formula & symmetry & system & functional & remark & result \\
\hline
Au$_{3}$Sn$_{2}$ & Fdd2, no. 43 & (010) face, 10.4 Å thick film & TM & - & average DOS within approximately ±0.2 eV of the Fermi level 0.378 states/eV per atom \\
V$_{3}$W$_{3}$Cr$_{2}$ & - & (010)-cut slab, film thickness ca. 8 Å, Miller indices {110} referred to the underlying tetragonal lattice & HSE12s & - & average DOS within approximately ±0.2 eV of the Fermi level 0.592 states/eV per atom \\
Nb$_{3}$C$_{2}$ & R$\bar{3}$c, no. 167 & (0001) face, 15.0 Å thick film & v2-sregTM & - & average DOS within approximately ±0.2 eV of the Fermi level 0.491 states/eV per atom \\
FeSi-type CrGe & - & - & r2SCAN meta-GGA & - & average DOS within approximately ±0.2 eV of the Fermi level 0.728 states/eV per atom; spin polarization near E$_{F}$ 13.82 %; maximum local spin moment 1.825 μB \\
MoPt & Pmma, no. 51 & (110) face, 5.8 Å thick film & HSEsol & - & average DOS within approximately ±0.2 eV of the Fermi level 0.756 states/eV per atom \\
IrSn2 & Fm-3m & (311) surface, 9.6 Å film & optB86b-vdW & - & average DOS within approximately ±0.2 eV of the Fermi level 0.620 states/eV per atom \\
CoRuP$_{2}$ & P2$_{1}$/m, no. 11 & (001) face, 17.3 Å thick film & r2SCAN meta-GGA & - & average DOS within approximately ±0.2 eV of the Fermi level 0.411 states/eV per atom \\
Sr$_{8}$RhAu$_{2}$ & C2/m, no. 12 & (110) face, 7.6 Å thick film & rev-vdW-DF2 & - & average DOS within approximately ±0.2 eV of the Fermi level 0.609 states/eV per atom \\
Zn$_{2}$In$_{3}$ & P4/mbm, no. 127 & (100) face, 3.6 Å thick film & HSE06 hybrid DFT & doubtful & average DOS within approximately ±0.2 eV of the Fermi level 0.579 states/eV per atom \\
Hf2CrIn & P4/mmm & (110) surface, 11.5 Å film & DFT (PBEsol) & - & average DOS within approximately ±0.2 eV of the Fermi level 0.932 states/eV per atom; spin polarization near E$_{F}$ -16.81 %; maximum local spin moment 1.528 μB \\
Ti$_{3}$CuZn$_{2}$ & P4/mmm, no. 123 & - & HSE06 hybrid DFT & - & average DOS within approximately ±0.2 eV of the Fermi level 0.767 states/eV per atom \\
TiBi$_{4}$ & P4/mcc, no. 124 & (100) face, 13.9 Å thick film & vdW-DF & doubtful & average DOS within approximately ±0.2 eV of the Fermi level 0.905 states/eV per atom \\
CuGe$_{2}$As$_{3}$ & Imm2, no. 44 & - & DFT (PBEsol) & - & average DOS within approximately ±0.2 eV of the Fermi level 0.117 states/eV per atom; Voigt–Reuss–Hill shear modulus 36.60 GPa; E$_{Hill}$ 93.87 GPa; ν$_{H}$ 0.282; longitudinal wave velocity of the polycrystalline aggregate 4.690 km s⁻¹; shear sound speed (polycrystalline) 2.582 km s⁻¹ \\
Ta$_{3}$W$_{2}$Mo & P3m1, no. 156 & - & rev-vdW-DF2 & - & average DOS within approximately ±0.2 eV of the Fermi level 0.824 states/eV per atom \\
Hf2Rh6C & Fm-3m & (111) surface, 13.7 Å film & DFT (PBEsol) & - & average DOS within approximately ±0.2 eV of the Fermi level 0.867 states/eV per atom \\
RuPdGa2 & Fm-3m & (110) surface, 10.7 Å film & HSEsol & doubtful & average DOS within approximately ±0.2 eV of the Fermi level 0.274 states/eV per atom \\
NbVCo$_{2}$ & P4/mmm, no. 123 & (110) face, 5.9 Å thick film & DFT (PBEsol) & doubtful & average DOS within approximately ±0.2 eV of the Fermi level 0.955 states/eV per atom; maximum local spin moment 0.000 μB \\
NiCu$_{3}$ & P$\bar{6}$m2, no. 187 & - & DFT (PBEsol) & - & average DOS within approximately ±0.2 eV of the Fermi level 0.534 states/eV per atom; Fermi velocity averaged over the Fermi surface 5.270 10⁵ m/s; maximum local spin moment 0.000 μB \\
D03 Mg$_{3}$Pr & - & (110) face, 5.2 Å thick film & mBEEF & doubtful & average DOS within approximately ±0.2 eV of the Fermi level 1.147 states/eV per atom; spin polarization near E$_{F}$ 46.02 % \\
CrN & P6$_{3}$/mmc, no. 194 & - & DFT-LDA & - & average DOS within approximately ±0.2 eV of the Fermi level 0.658 states/eV per atom \\
Ti$_{2}$AlN & P6$_{3}$/mmc, no. 194 & - & r2SCAN meta-GGA & - & average DOS within approximately ±0.2 eV of the Fermi level 0.452 states/eV per atom \\
LaRh$_{2}$P$_{2}$ & P4/nmm, no. 129 & (100) face, 10.4 Å thick film & HSE06 hybrid DFT & - & average DOS within approximately ±0.2 eV of the Fermi level 0.253 states/eV per atom \\
InSn$_{3}$ & P6$_{3}$/mmc, no. 194 & - & HSE06 hybrid DFT & - & average DOS within approximately ±0.2 eV of the Fermi level 0.467 states/eV per atom \\
LaAuSi & P-6m2 & (11-20) surface, 4.3 Å film & r2SCAN meta-GGA & - & average DOS within approximately ±0.2 eV of the Fermi level 0.662 states/eV per atom \\
TiFeCoGa & F$\bar{4}$3m, no. 216 & (110) face, 6.1 Å thick film & DFT (PBEsol) & - & average DOS within approximately ±0.2 eV of the Fermi level 1.065 states/eV per atom; spin polarization near E$_{F}$ -33.24 %; maximum local spin moment 1.510 μB \\
Ni6GaAl5 & Cmmm & (010) surface, 12.2 Å film & HSE06 hybrid DFT & - & average DOS within approximately ±0.2 eV of the Fermi level 0.315 states/eV per atom \\
VSn3S3Se5 & Pm & sheet, 1 layer & optPBE-vdW & - & average DOS within approximately ±0.2 eV of the Fermi level 0.278 states/eV per atom; spin polarization near E$_{F}$ 55.54 %; maximum local spin moment 0.824 μB \\
Ti$_{2}$WCo$_{3}$Ge$_{3}$ & Amm2, no. 38 & (010) face, 20.9 Å thick film & HSE06 hybrid DFT & - & average DOS within approximately ±0.2 eV of the Fermi level 0.309 states/eV per atom; spin polarization near E$_{F}$ 2.53 %; maximum local spin moment 1.815 μB \\
Zr$_{3}$Pd$_{5}$ & P4/mmm, no. 123 & - & r2SCAN meta-GGA & - & average DOS within approximately ±0.2 eV of the Fermi level 0.502 states/eV per atom \\
Ti$_{3}$W$_{4}$ & Fmm2, no. 42 & (010) face, 11.3 Å thick film & r2SCAN+rVV10 & - & average DOS within approximately ±0.2 eV of the Fermi level 1.181 states/eV per atom \\
IrRh2In3 & - & (010) film, about 13 Å thick ({110} on the underlying cubic axes), with Ga for the outermost In & DFT (PBEsol) & - & average DOS within approximately ±0.2 eV of the Fermi level 0.572 states/eV per atom \\
Au$_{3}$Sn$_{2}$Bi$_{2}$ & C2/m, no. 12 & (110) face, 8.1 Å thick film & DFT (PBEsol) & doubtful & average DOS within approximately ±0.2 eV of the Fermi level 0.395 states/eV per atom \\